RuAl(110)/FE-Hf$_{0.5}$Zr$_{0.5}$O$_{2}$(001) (Pca2_1)/RuAl(110) junction at zero bias (short circuit), 8 cation planes thick, ordered alloy, CsCl-type RuAl strained to fit the film, abrupt single-domain model, polarization counted from cubic fluorite, with 1/2 F added for each outermost cation at its top interface, polarized away from the top interface, at the interface that the polarization points toward by r2SCAN+rVV10 (remark: not checked against measurements; the film reconstructed here) => number of contacts per unit area between film O and electrode Al atoms 5.0 per nm², shortest distance from a film oxygen atom to an electrode aluminum atom 1.83 angstrom, average O(film)–Al(electrode) bond length 1.91 angstrom, number of contacts per unit area between film O and electrode Ru atoms 6.3 per nm², shortest distance from a film oxygen atom to an electrode ruthenium atom 2.17 angstrom, average O(film)–Ru(electrode) bond length 2.30 angstrom